DFT results

A Zn atom (bonded to 5 O; 3.18 Å from the defect) at an O vacancy (charge +2; the missing O was bonded to 2 In and 1 Zn; nearest metals Zn at 2.3 Å, In at 2.5 Å, In at 2.9 Å, Zn at 3.2 Å and In at 3.2 Å) in amorphous ternary oxide containing indium and zinc in a mole ratio of 5 to 1 was studied in HSE06 on r2SCAN geometries (remark: such values missed their lab check; a learned potential made the glass; the sign means little, as η is near 1), where its quadrupole coupling C_Q of ⁶⁷Zn equals 11.6 MHz.

A Zn atom (bonded to 5 O; 2.96 Å from the defect) at interstitial H (charge +1; as a hydroxyl; nearest metals Ga at 2.3 Å, In at 2.5 Å, Ga at 2.8 Å, In at 2.9 Å and Zn at 3.0 Å) in amorphous oxide with a metal composition of In:Ga:Zn = 5:1:3 was studied in HSE06 on r2SCAN geometries (remark: such values missed their lab check; a learned potential made the glass; includes a lasting rearrangement of the glass), where its quadrupole coupling C_Q of ⁶⁷Zn equals -23.6 MHz.

Within HSE06 on r2SCAN geometries, a Zn atom (bonded to 4 O at 1.92 to 2.05 Å) (the lower in coupling of 2 such) in amorphous ternary oxide containing gallium and zinc in a mole ratio of 1 to 5 (quenched sample no. 6, free of defects) (remark: such values missed their lab check; a learned potential made the glass) is found to have a quadrupole coupling C_Q of ⁶⁷Zn of 13.1 MHz.

A Zn atom (bonded to 4 O; 3.99 Å from the defect) at an O vacancy (charge 0; the missing O was bonded to 4 Zn; nearest metals Zn at 1.6 Å, Zn at 1.7 Å, Zn at 1.8 Å, Zn at 2.0 Å and Zn at 3.4 Å) in amorphous ternary oxide containing indium and zinc in a mole ratio of 1 to 5 was studied in HSE06 on r2SCAN geometries (remark: such values missed their lab check; a learned potential made the glass), where its quadrupole coupling C_Q of ⁶⁷Zn equals -23.4 MHz.

Within HSE06 on r2SCAN geometries, a Zn atom (bonded to 4 O and 1 H; to 4 O without the defect; 1.83 Å from the defect) at interstitial H (charge -1; as H on metal; nearest metals Zn at 1.6 Å, Zn at 1.8 Å, Ga at 2.5 Å, Zn at 3.1 Å and Zn at 3.3 Å) in amorphous oxide with a metal composition of In:Ga:Zn = 1:3:6 (remark: such values missed their lab check; a learned potential made the glass; usually not the lowest form at this charge; the sign means little, as η is near 1) is found to have a quadrupole coupling C_Q of ⁶⁷Zn of -11.4 MHz.

A Zn atom (bonded to 4 O at 1.93 to 2.12 Å) in amorphous oxide with a metal composition of In:Ga:Zn = 5:1:6 (quenched sample no. 6, free of defects) was studied in HSE06 on r2SCAN geometries (remark: such values missed their lab check; a learned potential made the glass), where its quadrupole coupling C_Q of ⁶⁷Zn equals 23.2 MHz.

Within HSE06 on r2SCAN geometries, a Zn atom (bonded to 4 O; 3.17 Å from the defect) at an O vacancy (charge 0; the missing O was bonded to 1 In and 3 Zn; nearest metals In at 1.4 Å, Zn at 1.9 Å, Zn at 2.0 Å, Zn at 2.2 Å and Zn at 3.2 Å) in amorphous oxide with a metal composition of In:Ga:Zn = 2:1:3 (remark: such values missed their lab check; a learned potential made the glass) is found to have a quadrupole coupling C_Q of ⁶⁷Zn of 16.6 MHz.

A Zn atom (bonded to 4 O; 3.82 Å from the defect) at an O vacancy (charge 0; the missing O was bonded to 2 Ga and 2 Zn; nearest metals Zn at 1.5 Å, Ga at 1.5 Å, Zn at 2.3 Å, Ga at 2.3 Å and Ga at 3.5 Å) in amorphous In-Ga-Zn oxide (In:Ga:Zn = 1:3:2) was studied in HSE06 on r2SCAN geometries (remark: such values missed their lab check; a learned potential made the glass), where its quadrupole coupling C_Q of ⁶⁷Zn equals 39.2 MHz.

A Zn atom (bonded to 4 O; 3.97 Å from the defect) at an O vacancy holding one H (charge +1; as H on metal; the missing O was bonded to 4 Zn; nearest metals Zn at 1.9 Å, Zn at 1.9 Å, Zn at 2.4 Å, Zn at 3.1 Å and Zn at 3.2 Å) in amorphous ternary oxide containing indium and zinc in a mole ratio of 1 to 2 was studied in LAK on r2SCAN geometries (remark: such values missed their lab check; a learned potential made the glass), where its quadrupole coupling C_Q of ⁶⁷Zn equals 25.4 MHz.

Within HSE06 on r2SCAN geometries, a Zn atom (with a share of the trapped electrons; neighbours O at 2.06 and 2.08 Å; H at 1.60 Å; nearest metal Zn at 2.61 Å; 1.48 Å from the defect) at an O vacancy with one H 2.5 Å away (charge -1; as H on metal; the missing O was bonded to 1 In and 3 Zn; the metals nearest to the vacant site are Zn at 1.5 Å, Zn at 1.7 Å, In at 2.1 Å, Zn at 2.1 Å and Zn at 3.1 Å) in amorphous In-Zn oxide (In:Zn = 1:3) (remark: such values missed their lab check; a learned potential made the glass; it may ionize in a larger cell; metals trap two of the electrons, and in HSE06 such forms are almost never as stable as charge +1; the sign means little, as η is near 1) is found to have a quadrupole coupling C_Q of ⁶⁷Zn of 19.1 MHz and a field-gradient asymmetry η of 0.99.

Within DFT (r2SCAN), a Zn atom (bonded to 5 O at 1.93 to 2.30 Å) in amorphous oxide with a metal composition of In:Ga:Zn = 1:2:1 (quenched sample no. 7, free of defects) (remark: such values missed their lab check; a learned potential made the glass) is found to have a quadrupole coupling C_Q of ⁶⁷Zn of 20.9 MHz and a field-gradient asymmetry η of 0.53.

A Zn atom (bonded to 4 O; 3.22 Å from the defect) at interstitial H (charge -1; as a hydroxyl; nearest metals Zn at 2.3 Å, In at 2.5 Å, Zn at 2.5 Å, Zn at 2.7 Å and In at 3.0 Å) in amorphous ternary oxide containing indium and zinc in a mole ratio of 1 to 1 was studied in LAK on r2SCAN geometries (remark: such values missed their lab check; a learned potential made the glass; it may ionize in a larger cell; metals trap two of the electrons, and in HSE06 such forms are almost never as stable as charge +1; includes a lasting rearrangement of the glass), where its quadrupole coupling C_Q of ⁶⁷Zn equals 14.3 MHz.

A Zn atom (bonded to 4 O; 2.41 Å from the defect) at interstitial H (charge -1; as a hydroxyl; nearest metals Ga at 2.3 Å, Zn at 2.4 Å, Ga at 2.6 Å, Ga at 3.1 Å and Zn at 3.2 Å) in amorphous ternary oxide containing gallium and zinc in a mole ratio of 5 to 1 was studied in LAK on r2SCAN geometries (remark: such values missed their lab check; a learned potential made the glass; metals trap two of the electrons), where its quadrupole coupling C_Q of ⁶⁷Zn equals 26.9 MHz.

Within DFT (r2SCAN), a Zn atom (bonded to 5 O; 3.43 Å from the defect) at an O vacancy (charge +2; the missing O was bonded to 3 In; nearest metals In at 1.9 Å, In at 2.2 Å, In at 2.5 Å, In at 3.0 Å and In at 3.2 Å) in amorphous In-Zn oxide (In:Zn = 2:1) (remark: such values missed their lab check; a learned potential made the glass) is found to have a quadrupole coupling C_Q of ⁶⁷Zn of 26.4 MHz and a field-gradient asymmetry η of 0.27.

A Zn atom (neighbours O at 1.91, 1.96, 1.98 and 2.18 Å; nearest metal Ga at 2.78 Å; 3.26 Å from the defect) at an O vacancy (charge +2; the missing O was bonded to 1 In, 1 Ga and 2 Zn; nearest metals Zn at 1.5 Å, Ga at 2.3 Å, In at 2.4 Å, Ga at 3.2 Å and Zn at 3.3 Å) in InGaZnO4 (amorphous, low density, 5.53 g/cm³) was studied in HSE06 on r2SCAN geometries (remark: such values missed their lab check; a learned potential made the glass), where its quadrupole coupling C_Q of ⁶⁷Zn equals 25.9 MHz and its field-gradient asymmetry η equals 0.24.

A Zn atom (bonded to 4 O; 2.48 Å from the defect) at interstitial H (charge +1; as a hydroxyl; nearest metals Zn at 2.5 Å, Ga at 2.5 Å, Zn at 2.6 Å, Zn at 2.9 Å and Zn at 3.1 Å) in amorphous ternary oxide containing gallium and zinc in a mole ratio of 1 to 2 was studied in LAK on r2SCAN geometries (remark: such values missed their lab check; a learned potential made the glass), where its quadrupole coupling C_Q of ⁶⁷Zn equals 29.5 MHz.